N12 predicts that C2H4N4 [P21/c] (at 1 GPa) has a harmonic average of the effective mass of holes over crystal directions of 5.703 m₀.
rMS-RPBEl gives ZrNb₂Ti₃Ge₂Si [#38] ((010) plane strained biaxially by +2.4%) a density of states within about 0.2 eV of the Fermi energy of 0.334 states/eV per atom.
r²SCAN+D3(BJ) predicts that C4H6N2Te2Ge [Pmmn] (at 4 GPa) (remark: without LO-TO splitting) has a highest optical phonon frequency at Γ of 3173 1/cm.
r2SCAN meta-GGA predicts that Zr₈Co₂N [#12] (ε_[010] = -1.2%, uniaxial) has a distance from zirconium to the furthest atom in its first coordination sphere of 2.598 Å and a mean strain normal to the load axis of 0.370 %.
r2SCAN meta-GGA predicts that RbTiBr3 [P63/mmc] (-2.4% biaxial strain in the (11-20) plane) has a density of states within about 0.2 eV of the Fermi energy of 0.422 states/eV per atom.
DFT (PBEsol) gives In₂SnBr₂I₄ [#12] an E_f of -0.63 eV atom⁻¹.
GFN1-xTB (tight binding) gives Pb₄SSe₂Te [#22] ((110) plane strained biaxially by +1.5%) a strain energy of 6.469 meV/atom and a mean biaxial stress (tension positive) of 2.544 GPa.
HSE06+D3(BJ) gives PAt₃ [#148] ((0001) plane strained biaxially by +0.75%) a calculated bandgap of 2.19 eV.
DFT (PBEsol) gives MnFeGa [#62] a volume per atom of 12.4 Å^3/atom.
EAM (force field) predicts that MoPt₅ [#189] has a volume per atom of 15.4 Å^3/atom.
SOGGA gives Ir₅CoNi₂ [#139] a magnetization M of 0.39 μB per atom.
DFT (PBEsol) gives Ge₂STe [#160] a volume per atom of 22.4 Å^3/atom.
HSE06 hybrid DFT predicts that GeSe2 [I-42d] has an average electron effective mass of 0.67 m₀.
DFT-LDA gives NiFe₂Se₄ [#12] (-2.25% biaxial strain in (001), no Poisson relaxation) a density of states within about 0.2 eV of the Fermi energy of 0.982 states/eV per atom, a near-E_F spin polarization of -40.44 % and a largest local magnetic moment (spin contribution) of 1.682 Bohr magnetons.
DFT-LDA predicts that TaGe [#65] has a volume per atom of 18.4 Å^3/atom.
HSE06 hybrid DFT predicts that Au₃Mg [#139] (+2% axial strain along [001] at fixed cross-section) has a density of states within about 0.2 eV of the Fermi energy of 0.250 states/eV per atom, a mean magnitude of the group velocity on the Fermi surface of 13.84 10⁵ m/s, a strain energy of 3.189 meV/atom and a stress along the uniaxial loading direction (positive for tension) of 2.822 GPa.